DFT results

Calculations on H atom loss from gaseous InHFCl to form InFCl with r²SCAN-D4//ωB97X-D3(BJ) (remark: not checked against measurements) yield a bond dissociation energy at 0 K of 2.75 eV.
With r2SCAN meta-GGA, we obtain for a Si dangling bond (backed by three C) near the interface of SiO2 on 4H-SiC(11-20) (0.8 Å into the 4H-SiC from interface 1, total charge 0, reaction: Si• + H2 → Si-H + H) (remark: one path at one site in one model; the end is hardly a minimum; only H's modes are counted; the same calculation in HSE06 missed its lab check) a zero-point correction to the forward barrier (with hydrogen) of -0.118 eV, a zero-point correction to the forward barrier (with deuterium) of -0.083 eV, a zero-point correction to the reverse barrier (with hydrogen) of -0.039 eV, a zero-point correction to the reverse barrier (with deuterium) of -0.028 eV, a zero-point correction to the reaction energy (with hydrogen) of -0.079 eV and a zero-point correction to the reaction energy (with deuterium) of -0.056 eV.
With r²SCAN+rVV10//rev-vdW-DF2, we obtain for CH3CHNCH3 on the Al-terminated (001) surface of θ-phase CuAl2 (remark: the same calculation in rev-vdW-DF2 missed its lab check on binding energies) a harmonic free energy of adsorption at 10 Pa (200 °C) of -1.01 eV, a harmonic free energy of adsorption at 10 Pa (300 °C) of -0.72 eV and a harmonic free energy of adsorption at 10 Pa (400 °C) of -0.43 eV.
Calculations on interstitial Ir in α-quartz SiO2 [P3221] (charge +1, spin 1, about C2 symmetry, nucleus: O with 2 Si at 1.63 Å, 2.67 Å from the atom with the most spin, mean of 2 alike) with r²SCAN on HSE06 geometries (remark: in a test radical the isotropic part was over 25% off the all-electron value) yield an isotropic ¹⁷O hyperfine coupling a of -21.2 MHz and an axial ¹⁷O hyperfine coupling b (A∥ = a + 2b) of -4.89 MHz.
With r²SCAN molecular dynamics, we obtain for the recoil ejection of TiO from the surface of initially bare TiN(100), then modified (N replaced by 2 O: 2.8 per nm²) (kick along the outward normal to the group TiO as a whole, which has 3 Ti-N and 2 Ti-O bonds to the surface and whose Ti lies 1.64 Å below the highest atom, 0.71 nm² cell at 0 K, one trajectory after a recoil of 6.981 eV) a force pulling the TiO back (at 13.03 fs) of 3.29 eV/Å, a force pulling the TiO back (at 24.05 fs) of 3.57 eV/Å, a force pulling the TiO back (at 40.03 fs) of 2.93 eV/Å, a force pulling the TiO back (at 59.68 fs) of 1.63 eV/Å, a force pulling the TiO back (at 84.94 fs) of 0.80 eV/Å and a force pulling the TiO back (at 115.82 fs) of 0.45 eV/Å.
With r²SCAN ΔSCF on r²SCAN+rVV10 geometries, we obtain for a surface Ti atom (bonded to H and 7 Si, and to C and Al of the adsorbate; 0.1 Å above the adsorbate-free surface's top heavy atom) beside intact adsorbed AlMe3 on bare C54-TiSi2(001) (coverage 0.64 per nm²) (remark: its lab check passed, but had no case like this; the thin slab distorts; the surface is metastable, as it has a lower form; its calibration, in a metal, may not carry over; a bond of the surface opens) a core-level Ti 2p3/2 binding energy (from the Fermi level, calibrated to one measured line) of 453.91 eV.
With r²SCAN ΔSCF on r²SCAN+rVV10 geometries, we obtain for a B atom (bonded to 3 F, and to O of the surface) of intact adsorbed BF3 on hydroxylated monoclinic HfO2(-111), with 2.3 terminal OH and 2.3 bridging OH per nm² (coverage 0.76 per nm²) (remark: its lab check passed, but had no case like this) a core-level B 1s binding energy (from the vacuum level of the adsorbate-free surface, calibrated to one measured line) of 199.53 eV.
Calculations on 4H-SiC (space group P6₃mc) in which Te replaces 6.25% of the C atoms (3.0×10²¹ cm⁻³) (periodic array of neutral dopants, site beside 4 Si (hexagonal), at the undoped r2SCAN lattice, site symmetry 3m) with r2SCAN meta-GGA (remark: not checked against measurements; another form is close in energy, and other methods may prefer it) yield a lattice strain along c if the cell were freed of 2.439 %, a lattice strain perpendicular to c if the cell were freed of 2.204 %, a linear lattice strain per dopant density of 7.55 Å³ and a computed change in the band gap from the dopants' lattice strain alone of -0.008 eV.
With transition-state theory on rev-vdW-DF2//r²SCAN+rVV10, we obtain for the reaction Ru(C6H6)(chd) → Ru(C6H6)* + chd (with further changes of bonds; Ru(C6H6)(chd) = (benzene)(1,3-cyclohexadiene)ruthenium) on amorphous Al2O3 with 7.2 OH per nm² (1.11 nm² cell, gas at 10 Pa) (remark: this method missed its lab check on sticking probabilities; a lower path may exist; crowded by its periodic images; includes a surface proton's move; one patch of a glass that a learned potential made; other bonds change too; the slab has a lower form; with estimated vibrations) a log10 of the net rate per site in s⁻¹, ignoring competing reactions (150 °C) of -17.7, a log10 of the net rate per site in s⁻¹, ignoring competing reactions (250 °C) of -14.8, a log10 of the net rate per site in s⁻¹, ignoring competing reactions (350 °C) of -12.8 and a log10 of the net rate per site in s⁻¹, ignoring competing reactions (450 °C) of -11.3.
With harmonic transition-state theory on r²SCAN+rVV10//rev-vdW-DF2, we obtain for CHNH2* → NH2* + CH* on Si-terminated PtSi(011) (lattice parameters b < a < c) (remark: the same calculation in rev-vdW-DF2 missed its lab check on barriers) a log10 of the forward rate constant in s⁻¹ (200 °C) of 0.4, a log10 of the forward rate constant in s⁻¹ (300 °C) of 2.4 and a log10 of the forward rate constant in s⁻¹ (400 °C) of 3.9.
With harmonic transition-state theory on optB88-vdW//rev-vdW-DF2, we obtain for SiBr2Cl* dissociation to SiBrCl* + Br* over the hexagonal MoSi2(10-11) surface with Si termination (remark: the same calculation in rev-vdW-DF2 missed its lab check on barriers; the surface itself rearranges) a log10 of the forward rate constant in s⁻¹ (200 °C) of 11.4, a log10 of the forward rate constant in s⁻¹ (300 °C) of 11.6, a log10 of the forward rate constant in s⁻¹ (400 °C) of 11.8 and a log10 of the backward rate constant in s⁻¹ (300 °C, per site at unit coverages) of 3.8.
Calculations on the etch step *CuI + *I → CuI2(g) (the Cu is an adatom, and takes I from the terrace) on Cu(111) with 1.1×10¹⁴ I/cm² on its terrace (0.88 nm² cell) with r²SCAN+rVV10 (remark: the open-shell product is less sure) yield a zero-point correction to the reaction energy (to the separated products) of -0.01 eV.